| formula | symmetry | functional | result |
|---|---|---|---|
| Ra₂AmNbO₆ | Fm-3m | r2SCAN shifted to the HSE06 gap | linear absorption coefficient (direct transitions, 589 nm) 0.00 per μm; ideal PCE at 0.5 μm absorber thickness (direct transitions only) 6.0 % |
| YCoAsH | P4/nmm | HSE06 | calculated bandgap energy 0.00 eV |